Simulation summary

atomic H on B-precovered Mo(321) (16.2 B/nm²), in-plane cell area 1.11 nm² / rev-vdW-DF2 (remark: the search may have missed a lower arrangement of the layer) / minimum adsorbate–surface H–Mo distance: 1.93 Å